DFT results

trigonal CrMnGaC (P-3m1) by r2SCAN -> formation energy per atom -0.12 eV/atom
triclinic C14H13N5O2S (P-1) by r2SCAN+rVV10 shifted to the HSE06 gap -> theoretical onset energy in excess of the band gap Eg 0.03 eV, photon energy at which the direct absorption coefficient reaches 10 μm⁻¹ 2.37 eV, α_dir(589 nm) 0.00 per μm, ideal solar cell efficiency η (thickness L = 0.5 μm, direct absorption) 11.8 %